DFT results

[r²SCAN] η2-CuAl in C2/m, (3 1 1) surface plane: vacuum work function = 4.67 eV
[r²SCAN] SmIr2Si2 in I4/mmm, (1 0 5) surface plane: vacuum work function = 3.93 eV
[r²SCAN] HfW7N12 in P-31m, (10-12) surface plane: vacuum work function = 4.85 eV
[r²SCAN] Hf2Au2N in P-3m1, (0001) surface plane: vacuum work function = 4.04 eV
[r²SCAN] ScFeOs2Al2 in P-3m1, (11-20) surface plane: vacuum work function = 4.17 eV
[r²SCAN] ReTc3O in P-3m1, (0001) surface: vacuum work function = 7.27 eV
[GGA-PBEsol] MgTiPt2 in Fm-3m, (2 2 1) surface plane: vacuum work function = 4.22 eV
[r²SCAN] VRu2Ir2 in C2/c, (0 0 1) surface plane: vacuum work function = 5.02 eV
[r²SCAN] W2C in Pnnm, (0 1 1) surface plane: vacuum work function = 4.41 eV [experiment: W2C (phase not stated): work function 4.58 eV (Richardson value, A = 190 A/cm2K2, thermionic emission)]
[GGA-PBEsol] Hf12N13 in R-3, (21-31) surface plane: vacuum work function = 2.66 eV
[r²SCAN] Ni5Ge3 in C2/c, (3 1 -3) surface plane, spin-unpolarized: vacuum work function = 4.83 eV
[r2SCAN+rVV10] CsHfTe2 in R-3m, (11-23) surface plane: vacuum work function = 2.05 eV
[r²SCAN] L21 Ni2ZrSn, (3 3 1) surface plane, spin-unpolarized: vacuum work function = 4.26 eV
[r²SCAN] Ni6Ge2B in P-62m, (20-21) surface plane, spin-unpolarized: vacuum work function = 4.86 eV
[r2SCAN+rVV10] ordered In0.5Al0.5Se in C2/c, (1 1 0) surface plane: vacuum work function = 4.53 eV
[r²SCAN] CaAu in Pnma, (0 0 1) surface plane: vacuum work function = 2.86 eV
[r²SCAN] LaGd in P6_3/mmc, (20-21) surface plane: vacuum work function = 3.08 eV
[r²SCAN] ScHf2Ti6N9 in R-3, (11-26) surface plane: vacuum work function = 2.42 eV
[r²SCAN] Lu5Co4Ge10 in P4/mbm, (1 1 1) surface plane, spin-unpolarized: vacuum work function = 4.37 eV
[r²SCAN] Pd3B2 in R-3c, (01-12) surface plane: vacuum work function = 4.72 eV
[r²SCAN] NiGaSn in P4/nmm, (1 0 1) surface plane, spin-unpolarized: vacuum work function = 4.52 eV
[r²SCAN] Co3Pt4 in R-3m, (0001) surface plane: vacuum work function = 4.94 eV
[r2SCAN+rVV10] TaIr2AlSb2 in I-42d, (1 0 1) surface plane: vacuum work function = 4.65 eV
[r²SCAN] TiInB in P-3m1, (0001) surface plane: vacuum work function = 3.57 eV
[r²SCAN] BaAcCu4 in C2/m, (3 1 1) surface plane: vacuum work function = 2.75 eV
[r²SCAN] CaScNiGa3 in I-4m2, (0 0 1) surface plane, spin-unpolarized: vacuum work function = 2.42 eV
[r²SCAN] Rh5Ge3 in P-3m1, (0001) surface: vacuum work function = 4.53 eV
[r²SCAN] PrPt in Pnma, (2 1 0) surface plane: vacuum work function = 3.11 eV
[r²SCAN] Ta6Mo5Pt in Immm, (1 2 3) surface plane: vacuum work function = 4.63 eV
[r²SCAN] ZrMnAl in Cmcm, (1 1 0) surface plane: vacuum work function = 3.81 eV
[r²SCAN] NiRu3 in P63/mmc, (20-21) surface, no spin: vacuum work function = 4.98 eV
[r²SCAN] FeIrAl2 in Fm-3m, (110) surface: vacuum work function = 4.86 eV